orthorhombic SnBiAgS$_4$ (space group Imma) was studied in r2SCAN+rVV10, where its energy above hull (E$_{hull}$) equals 26 meV atom⁻¹, its cohesive energy (E$_{coh}$) equals 3.46 eV per atom, its ρ equals 5.52 g/cm^3 and its formation energy with SOC equals -0.341 eV per atom.
Within r2SCAN, cubic ZnBa$_2$TeO$_6$ (space group Fm$\bar{3}$m) is found to have an energy above hull (E$_{hull}$) of 0.0 meV atom⁻¹, a cohesive energy (E$_{coh}$) of 4.69 eV per atom, a ρ of 6.92 g/cm^3 and a formation energy with SOC of -2.201 eV per atom.
Within r2SCAN, rhombohedral Ta$_2$Li$_{16}$ON$_8$ (space group R$\bar{3}$) is found to have an energy above hull (E$_{hull}$) of 0.0 meV atom⁻¹, a cohesive energy (E$_{coh}$) of 4.11 eV per atom, a ρ of 3.87 g/cm^3 and a formation energy with SOC of -1.057 eV per atom.
Within r2SCAN, cubic SnSrF$_6$ (space group Fm$\bar{3}$m) is found to have an energy above hull (E$_{hull}$) of 16 meV atom⁻¹, a cohesive energy (E$_{coh}$) of 4.61 eV per atom, a ρ of 3.17 g/cm^3 and a formation energy with SOC of -3.316 eV per atom.